We ran r2SCAN on wurtzite AlN with Sc on 41.7% of the cation sites ((0001) film at +3% biaxial strain, one quasi-random Al28Sc20N48 cell) (remark: not checked against measurements) and found that its lattice constant a is 3.406 Å and its cell length c is 4.728 Å.
We ran r2SCAN+rVV10 on a 5-layer stack of MoS2 in AbA CaC AcA CaC AcA stacking (stacking written from the bottom layer up, anion sites capitalized) (remark: not checked against measurements) and found that its absolute Γ-point VBM position (referenced to the vacuum above) is -5.527 eV, its projected weight of the highest-energy valence band state on layer 1 from the bottom is 10 %, its projected weight of the highest-energy valence band state on layer 2 from the bottom is 31 %, its projected weight of the highest-energy valence band state on layer 3 from the bottom is 35 %, its projected weight of the highest-energy valence band state on layer 4 from the bottom is 21 % and its projected weight of the highest-energy valence band state on layer 5 from the bottom is 4 %.
When the reaction [C4H9O3P]H* + Hf(MeCp)2Me(OMe) → [C4H9O3P]Hf(MeCp)2(OMe)* + CH4 (Hf(MeCp)2Me(OMe) = methoxo(methyl)bis(methylcyclopentadienyl)hafnium) at a full inhibitor layer of butylphosphonic acid (bound by BuPO3H2 + OH* → PC4H10O3* + H2O; 3.4 per nm²) on non-crystalline SiO2 with 4.1 surface OH groups per square nanometer (1.45 nm² of surface per supercell) is calculated with rev-vdW-DF2//r2SCAN+rVV10 (remark: not checked against measurements; a spectator ligand has slipped on or left its metal; one patch of a glass that a learned potential made; the separated products may be too high; the slab has a lower form), the reaction energy between isolated reactants and isolated products is -1.05 eV.
When H2 adsorbed on AlN(0001), with NH2 on three in four of the top Al atoms and NH3 on the rest, carrying the product of Ru(tmm)(CO)3 → Ru(tmm)(CO)2* + CO (1.00 nm² of surface per supercell) is calculated with transition-state theory on optB88-vdW//r2SCAN+rVV10 (remark: not checked against measurements; the polar slab has an unscreened field; the precursor's own reaction is doubtful), the Arrhenius activation energy of molecular desorption at 250 °C is 0.02 eV, the log10 of the rate constant for non-dissociative desorption in s⁻¹ at 150 °C is 11.9, the log10 of the rate constant for non-dissociative desorption in s⁻¹ at 250 °C is 12.0, the log10 of the rate constant for non-dissociative desorption in s⁻¹ at 350 °C is 12.0 and the log10 of the rate constant for non-dissociative desorption in s⁻¹ at 450 °C is 12.0.
We ran PBEsol on rescaled r2SCAN geometries on oxygen trapped by the tantalum vacancy in TaC [Fm-3m, No. 225] (O coordination: 5 Ta, host C off-site) (remark: not checked against measurements) and found that its Eb of interstitial O to the vacancy (no ZPE, Eb > 0 for attraction) is 3.58 eV and its energy released when the vacancy captures an interstitial O atom (positive if exothermic, with r²SCAN zero-point correction) is 3.64 eV.
When Ti-substituted ZnO (P63mc, Zn-site dopant fraction 2.08%, dopant density 8.8×10²⁰ cm⁻³) (periodic charge-neutral doping, pristine r2SCAN lattice constants, SOC not included) is calculated with LAK on r2SCAN geometries (remark: not checked against measurements), the number of conduction-band electrons per donor is 2.
When Ta on Al's site in GaAl7N8 [Cm] (an ordered alloy, on the 4b site with 4 N neighbours at a mean 1.89 Å) is calculated with r2SCAN (remark: the spin is unsure), the unpaired electron count at charge +2 is 0.0, the unpaired electron count at charge +1 is 1, the unpaired electron count at charge 0 is 2, the Ta site-projected magnetic moment inside the PAW augmentation sphere, defect charge +1 is 0.63 μ_B and the Ta site-projected magnetic moment inside the PAW augmentation sphere, defect charge 0 is 1.19 μ_B.
When the reaction Cl* + H* → HCl(g) (recombinative desorption) at two neighbouring atoms of a step's edge (Si-Cl and Si-H) on otherwise H-terminated 4H-SiC(000-1) with bilayer steps (slab model with a 2.62 nm² lateral cell) is calculated with rev-vdW-DF2//r2SCAN+rVV10 (remark: r2SCAN+rVV10 missed its lab check on barriers; a spin crossing wasn't calculated; no saddle was found), the energy barrier is 4.05 eV.
When interstitial Cu in zinc-blende GaAs [F-43m] is calculated with HSE06 (remark: a lower state may be missing; this method missed its lab check), the most positive stable charge state is 1 e and the lowest value of q among the stable charge states is 0.00 e.
We ran r2SCAN-D4//ωB97X-D3(BJ) on the gas-phase dissociative ionization e⁻ + Bi(NMe2)3 → Bi(NMe2)2⁺ + NMe2 + 2 e⁻ (remark: not checked against measurements) and found that its thermochemical threshold at 0 K is 7.78 eV.
When a Si antisite on the Pt site in PtSi [Pnma, No. 62] is calculated with RPBE + dilute-defect thermodynamics (remark: not checked against measurements; the crystal distorts easily, so it may depend on the cell), the effective defect formation energy in the stoichiometric compound at low temperature is 1.76 eV.
We ran optB86b-vdW on a 3-layer stack of H-MoTe2 in AbA BcB CbC stacking (stacking written from the bottom layer up, anion sites capitalized) (remark: not checked against measurements) and found that its vertical distance between the adjacent surface atomic planes of layers 1 and 2, counted from the bottom is 3.449 Å and its vertical distance between the adjacent surface atomic planes of layers 2 and 3, counted from the bottom is 3.406 Å.
When a N interstitial defect in monoclinic ZrO2 (charge +2, spin 1/2, about C1 symmetry, nucleus: Zr with 7 O at 2.03 to 2.28 Å, 2.96 Å from the atom with the most spin) is calculated with PBEsol on HSE06 geometries, the ⁹¹Zr quadrupole coupling constant CQ is -27.3 MHz and the local spin population from Voronoi analysis is 0.011 electrons.
When interstitial H next to interstitial O in HfZrO4 [Pc] (polar orthorhombic phase, Hf and Zr in alternate (001) planes, charge +1, on the O site with 2 Zr at 2.04 to 2.16 Å and 1 Hf at 2.13 Å) is calculated with r2SCAN, the q_Bader(O) for one atom 3.3 Å from the defect center is -1.34 e, the q_Bader(O) for one atom 3.7 Å from the defect center is -1.32 e, the q_Bader(O) for one atom 3.8 Å from the defect center is -1.35 e, the q_Bader(Zr) for one atom 4.0 Å from the defect center is 2.67 e, the q_Bader(O) for one atom 4.7 Å from the defect center is -1.34 e and the q_Bader(O) for one atom 4.9 Å from the defect center is -1.33 e.
When tricarbonyl(trimethylenemethane)ruthenium adsorbed on a full inhibitor layer of 1,2,4-triazole (bound by triazole → C2H2N3* + ½ H2; 5.6 per nm²) on bare TiN(100) slab (1.78 nm² surface unit cell, gas-phase pressure of 10 Pa) is calculated with transition-state theory on r2SCAN+rVV10 (remark: not checked against measurements; with estimated vibrations), the log10 of the equilibrium fractional coverage by the intact molecule at 250 °C, ignoring reactions is -8.2.
When the gas-phase oxidative addition CuCl + CH3CH2I → Cu(C2H5)ClI is calculated with ωB97M-V//ωB97X-D3(BJ) (remark: this method missed its lab check on transition metals' reaction enthalpies; a species has a lower, rearranged form; a species is a high-lying triplet, not what would really form), the ΔHr(T = 298 K) is 68.2 kJ/mol, the reaction Gibbs energy ΔrG at 100 °C and 1 bar is 107.0 kJ/mol, the reaction Gibbs energy ΔrG at 200 °C and 1 bar is 118.6 kJ/mol, the reaction Gibbs energy ΔrG at 300 °C and 1 bar is 130.1 kJ/mol and the reaction Gibbs energy ΔrG at 400 °C and 1 bar is 141.6 kJ/mol.